Simulation summary

wurtzite AlN with 16.7% B on the cation sublattice, (0001) film, +3% epitaxial strain, one Al40B8N48 SQS supercell / PBEsol (remark: not checked against measurements) / piezoelectrically stiffened longitudinal sound velocity along the c axis 10.54 km/s